PBE+D3(BJ) gives HfZrS2Te2 (Pm) a mean interatomic distance between tellurium and its 3 nearest neighbouring atoms of 2.896 angstrom.